Calculated properties

compound; space group; functional; average electron effective mass [m_e]
trigonal BiGaO6W; P312; r2SCAN; 0.73